Simulation summary

| crystal | symmetry | system | functional | remark | donor ionization energy ΔED from the conduction band edge [eV] | depth ΔE of the deepest defect level from the closer of Ec and Ev [eV] |
|---|---|---|---|---|---|---|
| tetragonal SrSbSe₂F | P4/nmm | Zn interstitial (Znᵢ) | a hydrogen-like model (on r²SCAN+rVV10's band mass) | a hydrogen-like estimate | 0.00 | 0.00 |